Simulation summary

r2SCAN+rVV10 predicts that the (11-21) face of KZnAs (P-6m2) has a surface energy of 0.63 J m⁻².

r2SCAN+rVV10 gives the (101) face of Sr3Al2As4 (C2/c) a surface energy of 0.66 J m⁻².

DFT-r2SCAN gives the (111) face of Ni2TiSi (Fm-3m) (without spin polarization) a surface energy of 2.10 J m⁻².

DFT-r2SCAN gives the (211) face of Sc3AuO (I4/mcm) a surface energy of 1.61 J m⁻².

DFT-r2SCAN gives the (100) face of L12 Mn3Ir a surface energy of 2.23 J m⁻².

DFT-r2SCAN predicts that the (111) face of Ti2PtGa (P4/mmm) has a surface energy of 1.73 J m⁻².

r2SCAN+rVV10 gives the (100) surface of Te2O5 (P21) a surface energy of 0.92 J m⁻².

DFT-r2SCAN gives the (10-1) face of KNbS5 (P21/c) a surface energy of 0.16 J m⁻².